At the r²SCAN level, Cd2Zn3Se3Te2 [R3m] (+1% biaxial strain in the (11-20) plane) (remark: without LO-TO splitting) shows a highest zone-center phonon frequency of 226 cm⁻¹. At the PBEsol level, Rb2MgGeO4 [I-4] shows a hole mass (harmonic mean over directions) of 2.441 m_e, a shear modulus (Hill average) of 24.09 GPa, a Young's modulus (Hill average) of 63.50 GPa, an elastic constant C11 of 122.5 GPa, an elastic constant C12 of 29.86 GPa and an elastic constant C13 of 47.45 GPa. According to r²SCAN, TaHfMoRh [P4mm] has a density of 13.71 g/cm³, a mean distance to the nearest neighbour of 2.774 Å, a lattice constant a of 3.241 Å, a lattice constant c of 6.437 Å and a mean distance from the Hf site to its 14 nearest neighbours of 3.003 Å. At the PET-OMat-S (machine-learned potential) level, Zr3NbGa2C2 [P3m1] (remark: without LO-TO splitting) shows a highest zone-center phonon frequency of 592 cm⁻¹. According to PET-OMAD-S (machine-learned potential), PdCuSc2 [Fm-3m] (keeping the PdCuAl2 lattice) has a lowest optical phonon at the zone centre (negative if imaginary) of 154.4 cm⁻¹. At the HSE06 level, InAl2PAs2 [I-4m2] shows a calculated band gap of 2.06 eV. According to PBEsol, BeZnTe2 [P3m1] has a hole mass (harmonic mean over directions) of 0.300 m_e, a shear modulus (Hill average) of 29.97 GPa, a Young's modulus (Hill average) of 75.97 GPa, an elastic constant C11 of 95.18 GPa and an elastic constant C12 of 35.97 GPa. At the HSE06 level, TiCuZn [P4mm] (keeping the TiRhZn lattice) shows a calculated band gap of 0.00 eV. According to PBEsol, Sr2Ru4Ge2AsP [Amm2] (biaxial ε_∥ = +2%, (100) plane) has a lowest optical phonon at the zone centre (negative if imaginary) of 102.4 cm⁻¹. At the r2SCAN+SOC level, Si4GeSn3 [Pmm2] (+1.6% biaxial strain in the (010) plane) shows a volume of 26.1 Å³ per atom. At the r²SCAN level, Cu2HgSiSeTe3 [Cm] (-1.2% [100] uniaxial strain) (remark: without LO-TO splitting) shows a highest zone-center phonon frequency of 372 cm⁻¹. At the PBEsol level, YScGa2N4 [P4mm] (remark: without LO-TO splitting) shows a highest zone-center phonon frequency of 767 cm⁻¹. According to PBEsol+DMFT, V6Mn4CoPd [I4/mmm] has a calculated band gap of 0.00 eV. At the HISS level, cubic perovskite strontium ferrate(IV) [Pm-3m] (+1.5% [001] uniaxial strain) shows a density of states within about 0.2 eV of the Fermi level of 0.076 states/eV per atom, a spin polarisation near the Fermi level of 100 %, a largest spin moment on one atom of 3.753 μB, an energy relative to the unstrained cell of 1.774 meV/atom and a uniaxial stress, positive in tension of 3.326 GPa. Measurements on unstrained SrFeO3 (cubic perovskite, Pm-3m) find an ordered moment of 2.7 μB (for Fe, spiral order, near-stoichiometric oxygen). At the HSE06 level, BaSrCa2Sb2 [I4mm] shows a volume of 36.4 Å³ per atom. At the PET-OMAD-S (machine-learned potential) level, Na2Ag2Br3I [P4/mmm] (remark: doubtful: the cell and its end members may not have kept one structure) shows an energy of mixing from Na4Br3I and Ag4Br3I in the Pm-3m structure of 24.44 meV/atom. At the r2SCAN-L level, ZrRuN [P4/nmm] shows a volume of 13.0 Å³ per atom. According to LDA, Hg3PbSe4 [P-43m] has a calculated band gap of 0.25 eV. According to HSE06, Rb2LiScCl6 [Fm-3m] has a calculated band gap of 5.41 eV. According to HSE06, Ba2PtAu [Amm2] has a volume of 32.0 Å³ per atom. According to rVV10, BiAsTe3 [Cm] (remark: doubtful) has a hole mass (harmonic mean over directions) of 0.354 m_e. According to r2SCAN0, chalcopyrite copper gallium sulfide (biaxial ε_∥ = -0.75%, (001) plane) has a calculated band gap of 3.14 eV. In experiments on unstrained CuGaS2 (chalcopyrite, I-42d), the band gap is 2.43 eV (direct). At the r²SCAN level, Mn2Hg2SeTe3 [P3m1] (remark: not the ground state) shows a formation energy of -0.38 eV per atom. According to PBEsol, MgZn5O6 [P31m] has a formation energy of -1.67 eV per atom. According to GFN1-xTB (tight binding), In4NP2As [R3m] (pressure: 2 GPa) has a volume of 23.7 Å³ per atom. According to r²SCAN, AuSnBi [F-43m] has a lowest optical phonon at the zone centre (negative if imaginary) of 75.12 cm⁻¹. According to optB86b-vdW, VTaRh6 [P4/mmm] has a formation energy of -0.49 eV per atom. According to SevenNet-l3i5 (machine-learned potential), Li2YRhO4 [P2/m] has a lowest optical phonon at the zone centre (negative if imaginary) of -112.7 cm⁻¹. According to MACE-MPA-0 (machine-learned potential), Ca3Al4Cd2 [P-62m] has a lowest optical phonon at the zone centre (negative if imaginary) of 68.09 cm⁻¹. According to r²SCAN, LiTiPdIn [F-43m] has a formation energy of -0.53 eV per atom. According to HSE03, CaNi [P63/mmc] (remark: doubtful) has a lowest optical phonon at the zone centre (negative if imaginary) of 21.81 cm⁻¹. According to PBEsol, chalcopyrite magnesium silicon arsenide has a formation energy of -0.29 eV per atom.